Simulation summary

compound, symmetry, method, remark, formation energy [eV/atom]
AuInSn2, "I4/mmm, tetragonal", AM05, -, 0.00
InLaYZn, "F-43m, cubic", HSE06 hybrid DFT, -, -0.50
B4TiV, "P6/mmm, hexagonal", rVV10, -, -0.83
GeSiSn, "Imm2, orthorhombic", OFR2, doubtful: it includes the strain energy of another functional's geometry, 0.08
TiNi5, Cmmm, SOGGA, -, -0.31
LiPS, "P21/m, monoclinic", DFT (PBEsol), -, -0.66
Hg2Na2SeTe, "C2/m, monoclinic", optB88-vdW, doubtful: it includes the strain energy of another functional's geometry, -0.52
LaRh2NiB, P4/mmm, MACE-MPA-0 (machine-learned potential), -, -0.62
CuNZr2, "R-3m, rhombohedral", HSE06 hybrid DFT, doubtful: it includes the strain energy of another functional's geometry, -0.91
Au5Ba2S6Y, "C2/m, monoclinic", DFT (PBEsol), -, -0.95
C6MoNbW4, "P-6m2, hexagonal", r2SCAN meta-GGA, -, -0.23
LaAgCuIn3, P-6m2, DFT-LDA, doubtful: it includes the strain energy of another functional's geometry, -0.27
IN3Rb2, "P4/mbm, tetragonal", HSE06 hybrid DFT, -, -0.62
CaIn3, Fm-3m, HSE06 hybrid DFT, doubtful: it includes the strain energy of another functional's geometry, -0.23
SrCo2In2, I4/mmm, DFT (PBEsol), -, 0.10
BiSSbTe2, "C2/m, monoclinic", BEEF-vdW, -, -0.21